Simulation summary

[ωB97X-D3(BJ)] gaseous Sn(SiMe3)Cl3⁻, doublet, anion of: trichloro(trimethylsilyl)tin: internuclear separation R(Sn–Si) = 2.550 Å, Sn–Cl distance (center to ligand) = 2.524 Å, minimum Cl-Sn-Cl angle = 119 deg, largest Cl–Sn–Cl bond angle = 121 deg, θ(Cl–Sn–Si) = 94 deg
[ωB97X-D3(BJ)] gas-phase silylation reaction SnCl4 + SiHCl3 → Sn(SiCl3)Cl3 + HCl: interatomic distance R(Sn-Si) of the newly created bond in the first product = 2.52 Å, MBO of the newly formed Sn–Si bond in product 1 = 0.84, q_Sn (Hirshfeld, product 1) = 0.42 e, d(H–Cl) of the new bond in the second product = 1.28 Å, Mayer bond index for the H-Cl bond formed in the second product = 0.99